## W4PCl [P4mm]
PBE results
remark: doubtful: it includes the strain energy of another functional's geometry
formation energy: 0.1 eV/atom

## In7AlP8 [P-42m]
PBE+D3(BJ) results
formation energy: -0.2 eV/atom

## Sc2AlN3 [R3]
PET-OMat-S (machine-learned potential) results
formation energy: -1.6 eV/atom

## CdHgSeTe [P3m1]
PBEsol results
formation energy: -0.3 eV/atom

## MgSn2ZnO4 [P3m1]
PBEsol results
formation energy: -1.5 eV/atom

## InAl4Sb5 [Cm]
MS2 results
remark: doubtful: it includes the strain energy of another functional's geometry
formation energy: -0.2 eV/atom

## CsVF6 [P42/mcm]
PBE+U results
formation energy: -3.0 eV/atom

## Al2TeSe [R3m]
rev-vdW-DF2 results
formation energy: -0.6 eV/atom

## WZrSe4 [P3m1]
r2SCAN+rVV10 results
formation energy: -0.9 eV/atom

## YScGaN3 [P3m1]
PBE results
formation energy: -1.2 eV/atom

## Ta3Ga2 [P4/mbm]
RPBE results
remark: doubtful: it includes the strain energy of another functional's geometry
formation energy: -0.2 eV/atom

## SrAu4CTe [R3m]
PET-MAD-S 1.6 (machine-learned potential) results
formation energy: 0.2 eV/atom